As2Au2Sr (#129) / revPBE+D3(BJ) / average DOS within approximately ±0.2 eV of the Fermi level 0.372 states/eV per atom
AlGa3O6 (#8) / AM05 / V/N 10 A^3/atom
GeSi (#164), P-on-Ge substitution (P_Ge) (site 2 of 3), 1/24 substitution / HSEsol / calculated energy gap between occupied and unoccupied states 0.000 eV
Mo4S3Te5 (#6), Br-on-S substitution (Br_S) (site 1 of 3), 1/6 substitution / r²SCAN+rVV10 (remark: doubtful: it includes the strain energy of another functional's geometry) / substitution energy 1.4 eV
LaB4C2 (P4/mmm), neutral B vacancy, 28-atom cell / GGA-PBEsol / average DOS within approximately ±0.4 eV of the Fermi level 0.251 states/eV per atom
GeSe6Sn2 (#162) / HSE06@PBE / calculated band gap 0.7 eV
O2Si (#33), neutral O self-interstitial (O_i), supercell of 24 atoms, under oxygen-rich conditions / MACE-MPA-0+D3(BJ) (machine-learned potential) / energy of formation 1.7 eV
MnP-type IrSi (#62) / GGA-PBEsol / average DOS within approximately ±0.2 eV of the Fermi level 0.400 states/eV per atom
Ni2In-type GeMnNi (11-20) surface, t_film = 4.1 Å / LDA / net magnetization 1.3 μB per atom
TaWGe2Si2 (C2/m), (100) surface, 16.4 Å film / GGA-PBE / surface energy 1.7 J m⁻²
Ag2AlCu (010) surface (#8), t_film = 4.4 Å / LDA / work function Φ 4.3 eV
BaO6SrTiZr (#216) / GGA-PBE / low-frequency dielectric constant 334